KLi2Cu3P2 (space group R-3m) by r²SCAN => volume 17.5 Å³ per atom